Calculations on MnFe (P-3m1) with DFT-PBEsol yield a density of electronic states g(E) within roughly 0.2 eV on either side of the Fermi level of 1.180 states/eV per atom and a Fermi-surface average of vF of 3.118 10⁵ m/s.
With WC, we obtain for the (110) Zr₃Ti₂Ag surface (P4/mmm) (film thickness 4.3 Å) a density of electronic states g(E) within roughly 0.2 eV on either side of the Fermi level of 1.156 states/eV per atom.
With DFT-r2SCAN, we obtain for a neutral O vacancy (site 1 of 4) in NiAsO2 (P1) (32-atom cell) (remark: not the ground state) a net magnetic moment of the simulation cell (spin only) of 8.006 Bohr magnetons and a highest spin moment of any atom of 1.615 Bohr magnetons.
Calculations on the (112̄0) ordered AlP₀.₆As₀.₂Sb₀.₂ surface (R3m) (film thickness 8.0 Å) with DFT-r2SCAN yield a surface energy σ of 0.78 J/m².
Calculations on a neutral Nb vacancy (V_{Nb}) in ZrNbAl₄ (F4̄3m) (24-atom supercell, referenced to the pure elements) with optB88-vdW (remark: doubtful: it includes the strain energy of another functional's geometry) yield an E_form of 2.48 eV.
With r2SCAN-L, we obtain for the (110) Ti₂MnIn surface (P4/mmm) (film thickness 8.5 Å) a computed VBM–CBM gap of 0.00 eV.
Calculations on a neutral Te self-interstitial (Teᵢ) in TeBr₄ (tellurium tetrabromide) (P1̄) (in the bromine-rich limit, using a cell of 30 atoms) with DFT (LDA) (remark: doubtful: it includes the strain energy of another functional's geometry) yield an E_form of 4.21 eV.
Calculations on substitutional Zr on the Sc site (Zr_{Sc}) in a sheet of ScSe₂ (1/12 substitution) with DFT-HSE06 yield a VBM depth below vacuum of 6.15 eV.
With r2SCAN-L, we obtain for Ge2SSe (P3m1) a density of electronic states g(E) within roughly 0.4 eV on either side of the Fermi level of 0.043 states/eV per atom.
Calculations on HfMoN₂ (P6̄m2) with DFT-r2SCAN yield a volume per atom of 10.9 Å3/atom.
With r2SCAN+D4, we obtain for a neutral As vacancy (V_{As}) (site 1 of 2) in ordered GaP₀.₅As₀.₅ (Pmc2₁) (32-atom supercell, referenced to the pure elements) (remark: doubtful: it includes the strain energy of another functional's geometry) an E_form of 3.68 eV.
Calculations on ordered Hf₁.₅Zr₁.₅PAs (Cm) with DFT-PBEsol yield a volume per atom of 19.3 Å3/atom.
With rev-vdW-DF2, we obtain for substitutional Zr on the Ti site (Zr_{Ti}) (8-fold site) in Ti₅Rh₃ (P6₃/mcm) (1/20 substitution) a density of electronic states g(E) within roughly 0.4 eV on either side of the Fermi level of 1.197 states/eV per atom.
Calculations on the (110) surface of CoPtCu (P4mm) (5.7 Å film) with DFT-r2SCAN yield a surface energy σ of 2.05 J/m².
With DFT (LDA), we obtain for Zr2TiO6 (P42/mnm) (remark: doubtful: it includes the strain energy of another functional's geometry) a formation energy from the elements of -3.60 eV atom⁻¹.
Calculations on CaGa2As2O7 (R32) with DD-r2SCANH yield a computed VBM–CBM gap of 6.69 eV.